Simulation summary

Calculations on NiAgAl2 (Fm-3m) with DFT-r2SCAN yield a bulk modulus K of 143 GPa.

Calculations on LiZrPdIn (F-43m) with DFT-HSE06 yield a calculated E_g of 0.84 eV.

With DFT-r2SCAN, we obtain for MnCoRhSi (F-43m, cubic) an atomic volume of 12.2 Å³ per atom.

With DFT-r2SCAN, we obtain for ScZrN2 (R-3m, rhombohedral) (spin-orbit: if heavy) a smallest principal value of the phonon-limited resistivity tensor at 300 K of 12.97 μΩ·cm, a ρ_max/ρ_min over crystal directions of 1.08, an electrical resistivity due to phonon scattering at 77 K in the Ziman approximation, using r2SCAN with any correction for spin-orbit interaction of 0.72 μΩ·cm, a (1/ρ)(dρ/dT) of the phonon-limited resistivity at 300 K in r2SCAN with any SOC correction of 0.476 % per K, a r2SCAN Drude scattering time τ of electrons at 300 K, including any SOC correction of 8.6 fs and an unscreened free-carrier plasma energy (r2SCAN meta-GGA, any SOC correction included) of 6.55 eV.

With DFT-r2SCAN, we obtain for Mg3BeS4 (I-42m, tetragonal) a formation energy of -1.50 eV/atom.

Calculations on AgNbO3 (C2/m, monoclinic) with at 0 K, the Pockels tensor yield a maximum r_ij^S of 0.00 pm/V, a largest clamped electro-optic figure of merit n³r/ε with ε along the field of 0.00 pm/V and a clamped n³r along the optimal direction of 0.0 pm/V.

With r2SCAN+U, we obtain for ZnFeOF3 (P21/m, monoclinic) a calculated E_g (direct) of 2.59 eV.

Calculations on Fe2O3 (C2/c) with r2SCAN+U yield a calculated E_g (direct) of 2.45 eV. Experiment gives Fe2O3 (corundum, R-3c) a smallest direct gap of 2.58 eV (photoelectrochemical spectral response).